[PBE0-D3(BJ)] gas-phase reaction TiCpBr3 → TiCpBr2 + Br: R(Ti-Br_LG) in the reactant, LG = leaving group = 2.368 Å, total Wiberg-Mayer bond index to the leaving ligand = 1.00, relaxed force constant of the bond that breaks = 178 N/m, Bader charge of the leaving ligand in the reactant = -0.54 e, electronic dissociation energy with fragments kept at their geometries in the reactant = 338 kJ mol⁻¹
[PBE0-D3(BJ)] gas-phase reaction TiBr2 → TiBr + Br: R(Ti-Br_LG) in the reactant, LG = leaving group = 2.381 Å, total Wiberg-Mayer bond index to the leaving ligand = 0.85, relaxed force constant of the bond that breaks = 181 N/m, Bader charge of the leaving ligand in the reactant = -0.68 e, electronic dissociation energy with fragments kept at their geometries in the reactant = 431 kJ mol⁻¹